DFT results

At the MACE-MPA-0 (machine-learned potential) level, Y2Pt3PdAl2 (P3m1) (remark: without LO-TO splitting) shows a maximum zone-center phonon frequency (no LO-TO splitting) of 291 1/cm. According to HSE06, Ag5Al2 (I4/mmm) (remark: without LO-TO splitting) has a maximum zone-center phonon frequency (no LO-TO splitting) of 221 1/cm.